Simulation summary

ωB97M-V/SMD//B3LYP-D4 with no outer waters run on [NbO(C6H4O2)(OH)2(H2O)]− in water, distorted octahedral, singlet, ligand bound by 2 phenolic O; ligand, in any protonation state: catecholate finished: Wiberg bond order from Nb to the ligand's phenolic O = 0.56, Nb–O(oxo) Wiberg bond order = 1.73, lowest Wiberg index between niobium and a hydroxo ligand = 0.78, highest Wiberg bond index (WBI) between Nb and a hydroxide ligand = 0.79, Nb–O(water) Wiberg bond order = 0.14